compound	system	method	remark	result
a-InGaZnO (In:Ga:Zn = 3:1:1)	In atom (bonded to 6 O; 3.91 Å from the defect) at interstitial H (charge -1; as H on metal; nearest metals In at 1.8 Å, Zn at 1.9 Å, Ga at 2.7 Å, In at 2.9 Å and In at 3.3 Å)	r²SCAN	such values missed their lab check, which had only other elements; a learned potential made the glass; usually not the lowest form at this charge	quadrupole coupling C_Q of ¹¹⁵In 293 MHz; field-gradient asymmetry η 0.56
a-InGaZnO (In:Ga:Zn = 5:1:6)	In atom (bonded to 6 O at 2.14 to 2.33 Å), quenched sample no. 2, free of defects	r²SCAN with semicore states	such values missed their lab check, which had only other elements; a learned potential made the glass; the sign means little, as η is near 1	quadrupole coupling C_Q of ¹¹⁵In -170 MHz
a-InGaZnO (In:Ga:Zn = 10:1:1)	In atom (bonded to 5 O at 2.04 to 2.17 Å), quenched sample no. 2, free of defects	LAK on r²SCAN geometries	such values missed their lab check, which had only other elements; a learned potential made the glass	quadrupole coupling C_Q of ¹¹⁵In 157 MHz
amorphous In-Zn mixed oxide with a molar In-to-Zn ratio of 2:1	In atom (bonded to 6 O; 3.62 Å from the defect) at an O vacancy holding one H (charge +1; as H on metal; the missing O was bonded to 4 In; nearest metals In at 2.1 Å, In at 2.2 Å, In at 2.6 Å, In at 3.0 Å and In at 3.5 Å)	HSE06 on r²SCAN geometries	such values missed their lab check, which had only other elements; a learned potential made the glass; the sign means little, as η is near 1	quadrupole coupling C_Q of ¹¹⁵In -59 MHz
amorphous In-Zn mixed oxide with a molar In-to-Zn ratio of 5:1	In atom (bonded to 5 O and 1 H; to 6 O without the defect; 2.01 Å from the defect) at an O vacancy holding two H (charge 0; as two H on metals; the missing O was bonded to 3 In; nearest metals In at 2.0 Å, In at 2.1 Å, In at 2.3 Å, In at 2.8 Å and In at 3.3 Å)	LAK on r²SCAN geometries	such values missed their lab check, which had only other elements; a learned potential made the glass	quadrupole coupling C_Q of ¹¹⁵In -143 MHz
amorphous In-Zn oxide (In:Zn = 1:3)	In atom (bonded to 5 O; to 6 O without the defect; 2.66 Å from the defect) at an O vacancy (charge 0; the missing O was bonded to 3 In and 1 Zn; nearest metals In at 2.0 Å, In at 2.0 Å, In at 2.7 Å, Zn at 2.7 Å and Zn at 2.9 Å)	r²SCAN	such values missed their lab check, which had only other elements; a learned potential made the glass; it may ionize in a larger cell	quadrupole coupling C_Q of ¹¹⁵In 250 MHz; field-gradient asymmetry η 0.45
amorphous InGaZnO4 of low density (5.53 g/cm³)	In atom (bonded to 5 O at 2.04 to 2.21 Å), defect-free, quenched sample 7	r²SCAN with semicore states	such values missed their lab check, which had only other elements; a learned potential made the glass	quadrupole coupling C_Q of ¹¹⁵In 290 MHz
a-InGaZnO (In:Ga:Zn = 3:1:2)	In atom (bonded to 6 O at 2.12 to 2.38 Å), quenched sample no. 2, free of defects	r²SCAN	such values missed their lab check, which had only other elements; a learned potential made the glass	quadrupole coupling C_Q of ¹¹⁵In 205 MHz; field-gradient asymmetry η 0.47
non-crystalline In2O3	In atom (bonded to 5 O; 3.60 Å from the defect) at interstitial H (charge -1; as a hydroxyl; nearest metals In at 2.7 Å, In at 2.8 Å, In at 2.9 Å, In at 3.0 Å and In at 3.1 Å)	HSE06 on r²SCAN geometries	such values missed their lab check, which had only other elements; a learned potential made the glass; it may ionize in a larger cell; metals trap two of the electrons, and in HSE06 such forms are almost never as stable as charge +1	quadrupole coupling C_Q of ¹¹⁵In -211 MHz
a-InGaZnO (In:Ga:Zn = 1:3:2)	In atom (bonded to 5 O at 2.05 to 2.28 Å), quenched sample no. 1, free of defects	LAK on r²SCAN geometries	such values missed their lab check, which had only other elements; a learned potential made the glass	quadrupole coupling C_Q of ¹¹⁵In -167 MHz
amorphous In-Ga oxide (In:Ga = 1:2)	In atom (bonded to 4 O and 1 H; to 5 O without the defect; 1.98 Å from the defect) at an O vacancy holding one H (charge +1; as H on metal; the missing O was bonded to 4 In; nearest metals In at 2.1 Å, In at 2.2 Å, In at 2.3 Å, Ga at 3.3 Å and In at 3.6 Å)	HSE06 on r²SCAN geometries	such values missed their lab check, which had only other elements; a learned potential made the glass	quadrupole coupling C_Q of ¹¹⁵In -393 MHz
amorphous In-Ga mixed oxide with a molar In-to-Ga ratio of 3:1	In atom (bonded to 6 O at 2.03 to 2.38 Å), quenched sample no. 3, free of defects	HSE06 on r²SCAN geometries	such values missed their lab check, which had only other elements; a learned potential made the glass	quadrupole coupling C_Q of ¹¹⁵In -209 MHz